{"compound": "InIr8La3", "space_group": "R3m, No. 160", "system": "Sn_In, 1 out of 4", "method": "MS-B86bl", "density of states within about 0.4 eV of the Fermi level [states/eV per atom]": 0.911}
{"compound": "MoVTa4C4", "space_group": "P-1, No. 2", "system": "Vac_C⁰ (next to 1 Mo, 3 Ta and 2 V), 30-atom host supercell", "method": "DFT (r2SCAN)", "density of states within about 0.4 eV of the Fermi level [states/eV per atom]": 0.423}
{"compound": "InAgPdHf", "space_group": "F-43m, No. 216", "system": "Si_In, 1 out of 8", "method": "vdW-DF", "density of states within about 0.4 eV of the Fermi level [states/eV per atom]": 0.376}
{"compound": "Al2Ru3Ti", "space_group": "P4/mmm, No. 123", "system": "V_Ru⁰ (next to 8 Al), 24-atom host supercell", "method": "MVS", "remark": "doubtful", "density of states within about 0.4 eV of the Fermi level [states/eV per atom]": 0.557}
{"compound": "Ga3Co4Hf", "space_group": "P4/mmm, No. 123", "system": "W_Hf, 1 out of 4", "method": "DFT (PBEsol)", "density of states within about 0.4 eV of the Fermi level [states/eV per atom]": 0.634, "spin polarisation near the Fermi level [%]": 16.29, "net spin moment of the cell [μB]": 6.484, "largest spin moment on one atom [μB]": 0.448}
{"compound": "Cu4Y3Si4", "space_group": "C2/m, No. 12", "system": "Lu_Y (12-fold site), 1 out of 9", "method": "DFT (PBEsol)", "density of states within about 0.4 eV of the Fermi level [states/eV per atom]": 0.248}
{"compound": "WTa2Zr2C5", "space_group": "Cm, No. 8", "system": "V_C⁰ (site 3 of 5), 30-atom host supercell", "method": "r2SCAN+rVV10", "density of states within about 0.4 eV of the Fermi level [states/eV per atom]": 0.297}
{"compound": "Ta2ScSr3O9", "space_group": "P-3m1, No. 164", "system": "Sc_Sr⁰ (site 1 of 2), 30-atom host supercell", "method": "DFT (LDA)", "density of states within about 0.4 eV of the Fermi level [states/eV per atom]": 0.332}